| Crystal | Space group | System | Method | Remark | Result |
|---|---|---|---|---|---|
| TiSi2 | Fddd | free-standing 0.87 nm thick (111) film, with a the shortest axis and c the longest, 14 atomic layers, both faces Si-terminated and cut 0.28 Å above the next Si layer, with 4.4 H atoms/nm² adsorbed in an ordered layer on the top face, 300 K, current along [1-10] | RPBE on rescaled r²SCAN geometries | not checked against measurements | ballistic conductance per width (Fermi level shifted by -0.2 eV) 3.98 G₀/nm; ballistic conductance per width (Fermi level shifted by -0.1 eV) 3.91 G₀/nm; ballistic conductance per width (Fermi level shifted by +0.1 eV) 3.38 G₀/nm; ballistic conductance per width (Fermi level shifted by +0.2 eV) 2.87 G₀/nm |
| NbAs | I4$_1$md | freestanding (001) thin film (t = 4.12 nm), thickness: 28 atomic layers, termination: asymmetric (Nb on top), temperature: 300 K, transport axis: in-plane <100> with the higher conductance | r2SCAN | not checked against measurements; magnetic here, unlike the bulk, perhaps spuriously; very sensitive to the Fermi level | ballistic conductance per width 7.09 G₀/nm; ballistic conductance per cross-sectional area 0.133 ×10¹⁵ S/m²; ratio to the bulk's ballistic conductance per area 2.64; ratio to the bulk's conductivity (at the same constant relaxation time) 2.12; share of the ballistic conductance in the majority spin channel 50 % |